DFT results

## alpha-zinc orthovanadate, substitutional rhenium impurity at the vanadium site, 1/4 substitution
HSE06 results
remark: doubtful: it includes the strain energy of another functional's geometry
substitution energy: 4.98 eV

## monoclinic gadolinium oxide, substitutional lutetium impurity at the gadolinium site (site 1 of 3), 1/12 substitution
N12 results
remark: doubtful: it includes the strain energy of another functional's geometry
substitution energy: -0.05 eV

## Mg3BN3 [P63/mmc], Mn substituting for Mg (3-fold site), 1 in 24
r2SCAN results
substitution energy: 1.20 eV

## La3MnAlS7 [P63], Lu substituting for La, 1 in 6
PBEsol results
remark: not the ground state
substitution energy: 0.81 eV

## hexagonal Cr₄ZnC₂P [P-6m2, #187], substitutional aluminum impurity at the zinc site, 1/4 substitution
r2SCAN results
remark: doubtful: the cells may be in different spin or electronic states, so their differences needn't come from the stated change
substitution energy: -2.29 eV

## hexagonal Ti₂NAs [P6₃/mmc, #194], substitutional lead impurity at the titanium site, 1/16 substitution
r2SCAN results
substitution energy: 7.01 eV

## Zr2BrCl5 [Amm2], Te substituting for Br, 1 in 4
HSE06+D3(BJ) results
remark: doubtful: it includes the strain energy of another functional's geometry
substitution energy: 1.59 eV

## orthorhombic silver tetraiodozincate [Pmn2₁, #31], substitutional cadmium impurity at the zinc site, 1/4 substitution
r2SCAN+D4 results
substitution energy: -0.02 eV

## monoclinic V₂IrCoGe₂ [Pm, #6], substitutional tungsten impurity at the vanadium site (site 2 of 8), 1/16 substitution
r2SCAN results
substitution energy: 1.40 eV

## PdNiAu2Sn4 [P2/m], Ge substituting for Sn (6-fold site), 1 in 16
AM05 results
remark: doubtful: it includes the strain energy of another functional's geometry
substitution energy: 0.33 eV

## wolframite-type nickel molybdate [P2/c, #13], substitutional iridium impurity at the nickel site, 1/4 substitution
HSE06 results
remark: not the ground state; doubtful: it includes the strain energy of another functional's geometry
substitution energy: 3.11 eV

## KLiS [P63/mmc], Bi substituting for S, 1 in 8
r2SCAN+D4 results
substitution energy: 4.08 eV

## Zn2SiO4 [I-42d], C substituting for O, 1 in 16
PBEsol results
substitution energy: 7.53 eV

## V3Pd2 [I4/mmm], Ta substituting for V (13-fold site), 1 in 15
r2SCAN results
substitution energy: -0.02 eV

## tetragonal AgCuAl₂Te₄ [I-4, #82], substitutional phosphorus impurity at the tellurium site, 1/16 substitution
PET-OMAD-S (machine-learned potential) results
substitution energy: 0.24 eV

## NbMo₂Se₄Te₂, substitutional bismuth impurity at the molybdenum site (next to 6 Se) in a sheet, 1/6 substitution
HSE06 results
remark: doubtful: it includes the strain energy of another functional's geometry
substitution energy: 3.44 eV

## Al2B3N5 [Imm2], Ga substituting for B (site 2 of 2), 1 in 15
PBEsol results
substitution energy: 1.60 eV

## CsCl-type RhIn [Pm-3m, #221], substitutional tantalum impurity at the rhodium site, 1/16 substitution
WC results
remark: doubtful: it includes the strain energy of another functional's geometry
substitution energy: 2.41 eV

## tetragonal Sr₂AgSn₅ [I4mm, #107], substitutional germanium impurity at the tin site (8-fold site), 1/20 substitution
HSE06 results
substitution energy: 0.10 eV

## orthorhombic MgCrFe₂B₄ [Pmmm, #47], substitutional nitrogen impurity at the boron site (3-fold site), 1/16 substitution
LDA results
remark: doubtful: it includes the strain energy of another functional's geometry
substitution energy: 3.57 eV

## LaCoIn5 [P4/mmm], Sr substituting for La, 1 in 4
PET-OMAD-S (machine-learned potential) results
substitution energy: 0.68 eV

## trigonal Mg₃Cd₃S₂Se₄ [P3m1, #156], substitutional aluminum impurity at the cadmium site (next to 3 S and 1 Se), 1/12 substitution
HSE06 results
remark: doubtful: it includes the strain energy of another functional's geometry
substitution energy: 0.55 eV

## zircon-type ZrSiO₄, substitutional palladium impurity at the silicon site, 1/6 substitution
SevenNet-0 (machine-learned potential) results
substitution energy: 9.81 eV

## La2Rh4GaSn3 [C222], As substituting for Sn (4-fold site), 1 in 9
PBEsol results
substitution energy: -0.87 eV